Calculated properties

We ran ωB97M-V/SMD//B3LYP-D4 on the aqueous cleavage of the Sc-O bond of ScCl2(H2O)-OSc(OH)2(H2O) (a cluster model of Sc2O3) by HF2⁻ (3 further explicit waters, etchant at 1 mol/L, a path on which the metal first binds the new group) (remark: this method missed its lab check; includes the metal's uptake of water; the metal may hold too few waters; forms with a further bridge, which can be much lower, were left out) and found that its G(INT3) − G(separated reactants) at 25 °C with the bond intact and a new non-water group bound to the metal is -138.1 kJ mol⁻¹, its ΔG‡ of TS4 (Sc–O bond scission) measured from the separated reactants at 25 °C is -119.2 kJ mol⁻¹ and its ΔG_PC relative to isolated reactants (T = 25 °C) is -149.7 kJ mol⁻¹.

We ran PBEsol on r2SCAN+rVV10 geometries on a ferroelectric Pca2_1 ZrO2(111) film sandwiched between Ru(0001) electrodes under short-circuit conditions (6 cation planes thick, hcp Ru strained to fit the film, abrupt single-domain model, polarization counted from cubic fluorite, polarized from bottom to top, with one O vacancy just under cation plane 2 from the bottom (by its place in the cubic fluorite), on a site that is threefold in the bulk, one per 46 Å², neutral cell) (remark: not checked against measurements; includes a local reversal of the film's polarization; the defect may be spread over several sites; includes a slide or shear of the stack) and found that its energy of vacancy formation (uncorrected, O2 reservoir at 0 K) is 4.59 eV.

When Sr on Zr's site next to Ta on Zr's site in monoclinic ZrO2 (space group P21/c) (charge 0, spin 1/2, about C1 symmetry, nucleus: Zr with 7 O at 1.98 to 2.47 Å, 2.1 Å from the atom with the most spin) is calculated with r2SCAN on HSE06 geometries (remark: this charge is never the stable one), the quadrupolar coupling constant of ⁹¹Zr is -51.8 MHz and the spin density integrated over the atom's Voronoi cell is -0.013 electrons.

We ran CCSD(T)//ωB97X-D3(BJ) on the dissociative (e,2e) reaction of gas-phase NbF4Cl leading to neutral NbF4 and the Cl⁺ ion (remark: not checked against measurements) and found that its thermochemical onset at 0 K is 16.51 eV.

We ran r2SCAN meta-GGA on an O atom (bonded to 3 Ga and 1 Zn; 3.49 Å from the defect) at an O vacancy holding two H (charge 0; as two H on metals; the missing O was bonded to 1 In, 1 Ga and 2 Zn; nearest metals Zn at 1.9 Å, Zn at 2.0 Å, In at 2.2 Å, Ga at 2.3 Å and Ga at 3.6 Å) in non-crystalline In–Ga–Zn oxide with [In]:[Ga]:[Zn] = 1:4:1 (remark: such values missed their lab check; a learned potential made the glass; includes a lasting rearrangement of the glass) and found that its ¹⁷O quadrupolar coupling constant C_Q is -2.91 MHz and its EFG tensor asymmetry is 0.49.

We ran HSE06-D3(BJ)//r2SCAN+rVV10 on the etch step (*Ge)2(*GeH)Ge(OH) + HF(g) → (*Ge)(*GeH)GeF(OH) + *GeH (HF breaking the Ge-Ge back bond) on dimerized Ge(100)-(2×1) with one terminal Ge-H bond per dimer atom (1.28 nm² cell) (remark: its k-points omit Γ, so the gap may be too wide) and found that its computed thin-slab energy gap before the reaction step, taking surface states into account is 1.75 eV, its vacuum-referenced highest occupied eigenvalue of the slab prior to the step is -5.12 eV, its E_LUMO − E_vac of the slab before reaction is -3.37 eV, its computed gap between the highest occupied and lowest unoccupied levels of the thin slab at the TS, including surface states is 1.68 eV and its computed electronic gap of the thin slab model with surface-bound products, counting surface states is 1.78 eV.

When a surface Ta atom (bonded to 5 N, and to O of the adsorbate; 0.4 Å below the adsorbate-free surface's top heavy atom) beside intact adsorbed acetone on distorted form of the adsorbate-free c-TaN(100) surface (coverage 0.65 per nm²) is calculated with PBEsol ΔSCF on r2SCAN+rVV10 geometries (remark: its lab check passed, but had no case like this; the thin slab distorts; the surface is metastable, as it has a lower form; the slab is probably too thin, so it may be 0.4 eV off; its calibration, in a metal, may not carry over), the Ta 4f7/2 core-level binding energy relative to E_F (calibrated against one experimental peak) is 23.98 eV.

When a surface O atom (bonded to Mo of the adsorbate; 3.4 Å above the adsorbate-free surface's top heavy atom) beside reacted MoF6 (split into F5MoO (with O from the slab, on In) and F (on In)) on bare bixbyite In2O3(111) (coverage 0.56 per nm²) is calculated with r2SCAN ΔSCF on r2SCAN+rVV10 geometries (remark: its lab check passed, but had no case like this; other products may be lower), the initial-state term of ΔE_B(O 1s) relative to the substrate line is 2.35 eV.

We ran r2SCAN+rVV10 on the reaction Se-Se + HBr → Se-Br + H-Se of one molecule with one Se-Se bond in GeSe2 (amorphous) (at one 2.36 Å bond picked as typical, with the attacked Se bonded to 1 Ge and 1 Se, and the leaving Se to 1 Se and 1 Ge at an angle of 101° to the bond) (remark: not checked against measurements; a learned potential made the glass) and found that its energy of the unreacted molecule adjacent to the bond vs. the isolated molecule and guest-free glass is -0.25 eV.

When the Li_Ga defect in monoclinic gallia (charge +1, spin 3/2, on the Ga site with 4 O at a mean 1.84 Å, about Cs symmetry, nucleus: Ga with 4 O at 1.82 to 1.89 Å, 3.54 Å from the atom with the most spin, mean of 2 alike) is calculated with DD-PBE0 on HSE06 geometries (remark: the ground state is unsure; the isotropic part lacks core polarization), the isotropic hf interaction constant a of ⁶⁹Ga is -25.8 MHz and the ⁶⁹Ga anisotropic hyperfine parameter b (A∥ = a + 2b) is 0.42 MHz.

We ran rev-vdW-DF2 on CH3C(CH)CH3 on Al/Ru-terminated RuAl(110) (remark: this method missed its lab check) and found that its formation energy (reference species: CH4(g), H2(g)) is 2.52 eV.

When an O atom (bonded to 1 In and 2 Ga at 1.88 to 2.15 Å) in non-crystalline In–Ga–Zn oxide with [In]:[Ga]:[Zn] = 3:1:1 (defect-free, quenched sample 6) is calculated with r2SCAN with semicore states (remark: such values missed their lab check; a learned potential made the glass; the sign means little, as η is near 1), the ¹⁷O quadrupolar coupling constant C_Q is 4.74 MHz.

We ran HSE06-D3(BJ)//r2SCAN+rVV10 on the etch step F2(g) → 2 F (near the surface, with no covalent bond to it), with none of the surface's bonds parted, where those two aren't free atoms, but lie 2.0 Å apart as the molecule's anion (the first reaction of F2 near the C-C back bond of (*C)3CH) on diamond(111), with one H on each top C atom (0.88 nm² cell) (remark: its k-points omit Γ, so the gap may be too wide) and found that its computed thin-slab energy gap before the reaction step, taking surface states into account is 3.75 eV, its vacuum-referenced highest occupied eigenvalue of the slab prior to the step is -4.41 eV and its E_LUMO − E_vac of the slab before reaction is -0.66 eV.

When Ge on Ni's site next to a vacancy of Ni in Ni (space group Fm-3m) (in the lowest form on its migration path) is calculated with RPBE (remark: this method missed its lab check), the Ω_rel is -1.8 Å³.

When the reaction NH3(g) + CH3* → NH2* + CH4(g) (exchange with a surface group; the molecule's H atom bonds to the surface group's C atom, and the rest of the molecule stays on the surface) at a surface Al atom next to Ga on H-terminated GaN(0001) apart from the reaction site (H on three top atoms in four, a neighbouring Ga bears H, 1.05 nm² cell) is calculated with HSE06-D3(BJ)//r2SCAN+rVV10 (remark: not checked against measurements), the E_a (relative to the adsorbed state) is 1.28 eV, the transition-state energy relative to the separated reactants is -0.71 eV and the activation energy of the reverse reaction starting from the adsorbed products is 0.66 eV.

When the gas-phase dissociation NbCl4(OSiMe3)⁻ → NbCl3(OSiMe3)⁻ + Cl is calculated with ωB97M-V//ωB97X-D3(BJ) (remark: not checked against measurements), the ΔE of dissociation at 0 K is 4.06 eV.

We ran HSE06//r2SCAN+rVV10 on the reaction 1/2 Cl2(g) → Cl(surface) on Cl/Si0.5Ge0.5(100)-p(2×2) (buckled dimers) at 4.9 Cl nm⁻², from the clean surface (1.23 nm² cell) (remark: r2SCAN+rVV10 missed its lab check on metals; one random arrangement of the alloy) and found that its average reaction energy from zero to this coverage is -2.36 eV and its mean reaction energy between 3.3 nm⁻² and this coverage is -2.19 eV.

When the gas-phase protolysis Si(CH3)3(OH) + H2O → Si(CH3)2(OH)2 + CH4 is calculated with ωB97X-D3(BJ), the S(products) − S(reactants) at 298 K and 1 bar is -14.6 J/(mol K) and the zero-point energy correction to the reaction enthalpy is 3.4 kJ mol⁻¹.

When a C atom (bonded to 3 H and C; C-C 1.51 Å) of intact adsorbed (3-aminopropyl)triethoxysilane on bare (0001)-oriented ruthenium surface (coverage 0.63 per nm²) is calculated with r2SCAN ΔSCF on r2SCAN+rVV10 geometries (remark: its lab check passed, but had no case like this; a charge-transfer final state, so the main line may lie higher), the C 1s core-level binding energy relative to E_F (calibrated against one experimental peak) is 286.67 eV.

When the O atom (of those within 4 Å) whose 1s level changes most at an O vacancy (charge 0) in non-crystalline In–Ga–Zn oxide with [In]:[Ga]:[Zn] = 2:1:2 is calculated with HSE06 on r2SCAN geometries (remark: such values missed their lab check; a learned potential made the glass; some sites may ionize in a larger cell; some sites include a lasting rearrangement of the glass), the mean magnitude of the ¹⁷O quadrupolar coupling constant C_Q over the 3 sites coordinated by 1 In and 2 Ga is 4.93 MHz.

When a N_B-O_N pair in h-boron nitride (at the measured lattice, charge -1, atom: N with 2 N at 1.46 to 1.47 Å, part of the defect) is calculated with HSE06 ΔSCF on r2SCAN geometries (remark: such values missed their lab check), the N 1s core-level shift (CLS) referenced to the ideal bulk crystal is -2.09 eV.

We ran r2SCAN meta-GGA on an In atom (with a share of the trapped electrons; neighbours O at 2.08, 2.28, 2.34 and 2.40 Å; nearest metal Ga at 2.79 Å; 4.92 Å from the defect) at interstitial H (charge -1; as a hydroxyl; nearest metals Ga at 2.3 Å, Ga at 2.6 Å, Zn at 2.6 Å, Ga at 2.7 Å and In at 2.9 Å) in amorphous In-Ga-Zn oxide (In:Ga:Zn = 3:2:1) (remark: not checked against measurements; a learned potential made the glass; it may ionize in a larger cell; metals trap two of the electrons, and in HSE06 such forms are almost never as stable as charge +1; without the cell's charged background, about 0.2 eV higher per unit of positive charge; with the core hole its sign may differ) and found that its initial-state indium 1s core-electron binding energy minus its mean value in the film without defects is 0.28 eV and its defect-induced initial-state shift in the In 1s binding energy of the same atom is -0.20 eV.

We ran r2SCAN ΔSCF on r2SCAN+rVV10 geometries on a surface Y atom (bonded to 5 O, and to O of the adsorbate; 0.8 Å below the adsorbate-free surface's top heavy atom) beside reacted hexafluoroacetylacetone (enol) (split into C5HF6O2 (on Y) and H (on O)) on Y2O3(111) (bixbyite, clean surface) (coverage 0.52 per nm²) (remark: its lab check passed, but had no case like this; its calibration, in a metal, may not carry over; other products may be lower; less sure for a transition metal in a compound) and found that its Y 3d5/2 binding energy (referenced to the vacuum level of the adsorbate-free surface, calibrated to one measured line) is 161.22 eV.

When a (110) slab of ScN (scandium mononitride) (space group No. 225) (15.9 Å slab, relaxed in the 1×1 cell, cut between atomic planes 1.59 Å apart, with Sc and N outermost on both sides, for the Sc atom 0.01 Å below the outermost atom) is calculated with r2SCAN meta-GGA, the outward relaxation relative to the bulk-terminated position is -0.11 Å, the displacement parallel to the surface from the ideal bulk site is 0.00 Å, the QTAIM atomic charge is 1.79 e and the minimum Sc-N distance is 2.1 Å.

We ran a mean-field microkinetic model on rev-vdW-DF2 (worse than guessing on published processes) on thermal ALD of Ir on Ir(100) using sequential exposures to Ir(acac)(CO)2, O3 and H2 (doses: 10 Pa for 2 s then 100 Pa for 10 s then 100 Pa for 10 s, with 5 s purges, acac: acetylacetonate) (remark: this model missed its lab check; the model has no sink for the precursor's carbon, so any that stays limits growth; the precursor may go on decomposing, so the real window may end far lower; the film may be impure) and found that its lowest deposition temperature within the ALD window, scanned from 50 to 400 °C is 50 °C.

When a parallel bilayer of CdI2-type CaCl2 midway between AbC AbC and AbC BcA stacking (sites lettered from the bottom, anions in capitals) is calculated with rev-vdW-DF2 (remark: not checked against measurements), the relative energy with respect to AbC AbC stacking is 9.60 meV per unit cell and the perpendicular distance between facing atomic planes of neighbouring layers is 3.095 Å.

We ran r2SCAN+rVV10 on a free-standing (101) film of 8 cation layers cut from polar orthorhombic (Pca21) HfO2 (polar axis c, with 5 H2O taken up on each face per 36 Å² cell) (remark: not checked against measurements; the bare film is only metastable; some molecules are loosely bound and turn easily; sensitive to the arrangement of H) and found that its shift in bulk-based ionization potential from the bare-slab value (averaged over both surfaces) is -0.26 eV.

We ran ωB97X-D3(BJ) on the gas-phase abstraction Ir(cod)Cp + H → Ir(cyclo[CH2CH2CHCHCH2CHCHCH])Cp + H2 (cod: 1,5-cyclooctadiene) and found that its Hirshfeld atomic charge of iridium in product 1 is 0.19 e, its distance between the two newly bonded H atoms in the second product is 0.76 Å and its order of the new H–H bond in the second reaction product from Mayer analysis is 1.00.

When the reaction (CH3)2NNH2* → N(CH3)2* + NH2* on Rh(111) precovered with 9.9 CO per nm² (1.01 nm² cell) is calculated with optB88-vdW//rev-vdW-DF2 (remark: the same calculation in rev-vdW-DF2 missed its lab check on clean surfaces' barriers; the surface itself rearranges; the layer rearranges into a higher form than its reference, and a lower one may exist; the saddle is mainly another motion than the bond's breaking), the forward barrier E_a,fwd, referenced to the adsorbed reactant is 1.58 eV and the change in apparent activation energy relative to the clean surface, both measured from the gas phase is 1.31 eV.

We ran ωB97X-D3(BJ) on gaseous Al(C2H5)2(NH2) and found that its permanent dipole moment is 0.38 D.

We ran BEEF-vdW on rescaled rev-vdW-DF2 geometries on H in place of one Si atom 5.1 Å below the Si-terminated C49-TiSi2(021) surface (axes a < c < b, H sits at the side of the vacancy, whose formation is included) (remark: the same calculation in rev-vdW-DF2 missed its lab check on pure metals; the real surface would probably be partly covered by its own adatoms) and found that its H-for-Si substitution energy vs. ½ H2(g) and bulk Si is 2.04 eV.

When a single Ga adatom on bare GaAs(110) is calculated with r2SCAN+rVV10, the d_TS(ad–Ga), shortest, lowest-barrier hop is 2.69 Å, the perpendicular height at the transition state for the most favourable hop, referenced to the clean surface's highest atom is 1.27 Å, the Bader partial charge at the lowest-barrier hop's transition state is 0.33 e and the adatom local spin magnetic moment, magnitude, by Hirshfeld analysis at the saddle of the minimum-barrier hop is 0.40 μ_B.